According to PET-OMat-S+D3(BJ) (machine-learned potential), Al4Te2SeS in P3m1, trigonal has a shear modulus (Hill average) of 17.15 GPa, a Young's modulus (Hill average) of 42.84 GPa, an elastic constant C11 of 81.94 GPa, an elastic constant C12 of 19.85 GPa, an elastic constant C13 of 9.05 GPa and an elastic constant C33 of 37.65 GPa.
According to revPBE, Au4NBr in P-43m, cubic has a shear modulus (Hill average) of 2.89 GPa, a Young's modulus (Hill average) of 8.50 GPa, an elastic constant C11 of 48.94 GPa, an elastic constant C12 of 41.95 GPa and an elastic constant C44 of 2.55 GPa.